Computed values

With HSE06 on r2SCAN+rVV10 geometries, we obtain for an unsupported 6-cation-layer (001) slab cleaved from ferroelectric o-Hf0.5Zr0.5O2 (Pca21) (polar axis c, Hf and Zr in alternate planes, at +3% biaxial strain, with 1 × (OH⁻ added on the positive face and H⁺ added on the negative face) per 28 Å² cell) (remark: not checked against measurements; sensitive to the arrangement of H) a vacuum level at the polarization's positive face minus that at its negative face of 0.76 eV.